Computed values

With r2SCAN, we obtain for TaVPd4Ni2 [C222, orthorhombic] a volume of 13.8 Å³/atom. With r²SCAN+SOC, we obtain for CaRh2S6 [P-31m, trigonal] a formation energy of -0.66 eV/atom. Calculations on LiBa2Fe2N3 [C2/c, monoclinic] with HSE06 yield a magnetic moment of 0.00 μB/atom. Calculations on Ni2AuZn [I4/mmm, tetragonal] with r2SCAN yield a lattice constant a of 3.837 Å, a lattice constant c of 6.991 Å, a density of 12.25 g/cm³, a mean distance to the nearest neighbour of 2.595 Å, a shortest distance from Zn to its first shell of neighbours of 2.595 Å and a longest distance from Zn to its first shell of neighbours of 2.713 Å. Calculations on LiNbRhAl [F-43m] with PBEsol (remark: without LO-TO splitting) yield a highest zone-center phonon of 456 cm-1. With PBEsol, we obtain for Mg4ZnS4Se [P1] a formation energy of -1.26 eV/atom. Calculations on Fr2KInCl6 [Fm-3m, cubic] with PET-MAD-S 1.6 (machine-learned potential) (remark: without LO-TO splitting) yield a highest zone-center phonon of 285 cm-1. Calculations on Mg2Zn3Se3Te2 [Cm, monoclinic] with r2SCAN (remark: doubtful) yield a hole mass (harmonic mean over directions) of 0.368 m_e. Calculations on TiVCSi [P-3m1, trigonal] with PET-OMAD-S (machine-learned potential) yield a bulk modulus of 182 GPa. With LDA, we obtain for Ga2AlB2N5 [Imm2, orthorhombic] (remark: doubtful) a hole mass (harmonic mean over directions) of 0.798 m_e. With PET-OMat-S (machine-learned potential), we obtain for YMnFeSi2 [C2, monoclinic] a volume of 15.3 Å³/atom. With r2SCAN, we obtain for Al5AgSeS7 [R3m, rhombohedral] an electron effective mass of 0.33 m_e. Calculations on Hf3ZrO8 [P-4m2, tetragonal] (biaxial ε_∥ = -1%, (001) plane) with PBEsol yield an electron effective mass of 0.97 m_e. With evGW0@r²SCAN, we obtain for CrSbF6 [R-3] (on the lattice of MoSbF6) a calculated band gap of 5.98 eV. Calculations on Si2N2O [Cmc21, orthorhombic] ([100], [001] shear strain component = +1.2%) with TM yield a calculated band gap of 5.08 eV. Calculations on C2H10N2Te5 [P21212] with LAK yield a density of states within about 0.4 eV of the Fermi level of 0.123 states/eV per atom. With PBEsol, we obtain for VTaS4 [P-1, triclinic] a transverse speed of sound in a polycrystal of 3.292 km/s and an elastic Debye temperature of 417.4 K. With rev-vdW-DF2, we obtain for VS2 [R3m, rhombohedral] a density of 3.851 g/cm³, a mean distance to the nearest neighbour of 2.342 Å, a lattice constant a of 3.159 Å, a lattice constant c of 34.45 Å and a mean distance from the V site to its 6 nearest neighbours of 2.343 Å. With HSE03, we obtain for YTiNbIr2 [I-4m2] (remark: without LO-TO splitting) a highest zone-center phonon of 287 cm-1. Calculations on layered LiNbO2 (uniaxial strain ∥ [11-20]: -3.6%) with r2SCAN yield a hole mass (harmonic mean over directions) of 0.719 m_e, an energy relative to the unstrained cell of 17.65 meV/atom and a uniaxial stress, positive in tension of -16.61 GPa. With HSE06, we obtain for Ca2MgAuN [P4/mmm] (on the lattice of Ca2MgZnN) a calculated band gap of 0.00 eV. Calculations on CaTiPb2O6 [F-43m, cubic] (lattice parameters set to SrTiPb2O6 values) with HSE06 yield a calculated band gap of 3.39 eV. Calculations on Fe2Co3MnNi2 [Cmmm, orthorhombic] with LDA (remark: not the ground state; doubtful) yield a magnetic moment of 0.79 μB/atom. With SevenNet-l3i5 (machine-learned potential), we obtain for Ir7Co [Fm-3m] (remark: without LO-TO splitting) a highest zone-center phonon of 187 cm-1. With r2SCAN, we obtain for Ni8CuAu3 [P-6m2, hexagonal] (P = 6 GPa) (remark: doubtful) a magnetic moment of 0.39 μB/atom. Calculations on RuPd3Ir2Si3 [Cm, monoclinic] with HSE06 (remark: doubtful: it includes the strain energy of another functional's geometry) yield a formation energy of -0.63 eV/atom. Calculations on TcF6 [R-3, rhombohedral] (P = 4 GPa) with r²SCAN+D3(BJ) yield a density of states within about 0.2 eV of the Fermi level of 1.545 states/eV per atom. Calculations on PtNi7 [P-6m2, hexagonal] (lattice parameters set to CoNi7 values) with r2SCAN yield a calculated band gap of 0.00 eV. With PBEsol, we obtain for Pb3CdSeTe3 [Cm, monoclinic] (biaxially strained by +3% in the (001) plane, cell otherwise fixed) an electron effective mass of 0.17 m_e. With PBEsol, we obtain for Ta2CrCu [P4/mmm, tetragonal] a density of states within about 0.2 eV of the Fermi level of 0.908 states/eV per atom, a mean Fermi velocity of 2.901 10⁵ m/s, a shear modulus (Hill average) of 45.40 GPa, a Young's modulus (Hill average) of 127.3 GPa, an elastic constant C11 of 304.6 GPa and an elastic constant C12 of 193.7 GPa. With GLLB-SC, we obtain for gamma-Ba4Ta2O9 [P63/m, hexagonal] a calculated smallest direct gap of 7.113 eV. Calculations on CO2 [R-3c, rhombohedral] with DSH yield a calculated smallest direct gap of 12.31 eV.